Task: estimate the r2SCAN result for a complex of Cl at an interstitial site and a substitutional Sb dopant (Clᵢ–Sb_Si) in diamond cubic elemental silicon (charge 0, C1 symmetry, local vibrational mode: the only one) (remark: may depend on the cell's size and k-points).
Answer: isotope shift of the harmonic wavenumber (³⁷Cl in place of ³⁵Cl at the defect's Cl) -1.8 cm-1

Task: estimate the r2SCAN result for a complex of H at an interstitial site and a N-on-B antisite defect (Hᵢ–N_B) in h-boron nitride (space group P6₃/mmc, no. 194) (at the measured lattice, charge +1, C3v symmetry, local vibrational mode: the only one, mainly a stretch of N-H).
Answer: isotope shift of the harmonic wavenumber (D in place of the defect's H) -759.4 cm-1, harmonic H/D wavenumber ratio (D in place of the defect's H) 1.354 and isotope shift of the harmonic wavenumber (¹⁵N in place of ¹⁴N at the defect's N) -7.9 cm-1

Task: estimate the r2SCAN result for a complex of H at an interstitial site and Cu incorporated on the Zn sublattice (Hᵢ–Cu_Zn) in wurtzite zinc(II) oxide (space group P6₃mc, no. 186) (charge +1, Cs symmetry, local vibrational mode: the 4th highest of 4, mostly of atoms other than the defect's H, in a phonon gap) (remark: its lab check passed, but had no case like this).
Answer: isotope shift of the harmonic wavenumber (D in place of the defect's H) -10.8 cm-1, harmonic H/D wavenumber ratio (D in place of the defect's H) 1.033 and isotope shift of the harmonic wavenumber (¹⁸O in place of ¹⁶O at an O 0.97 Å from the defect's H) -14.0 cm-1

Task: estimate the r2SCAN result for C at an interstitial site (Cᵢ) in α-quartz silicon dioxide (space group P3₂21, no. 154) (charge 0, C1 symmetry, local vibrational mode: the highest of 2, mainly a stretch of O-C) (remark: its lab check passed, but had no case like this).
Answer: isotope shift of the harmonic wavenumber (¹³C in place of ¹²C at the defect's C) -36.1 cm-1 and isotope shift of the harmonic wavenumber (¹⁸O in place of ¹⁶O at an O 1.23 Å from the defect's C) -40.4 cm-1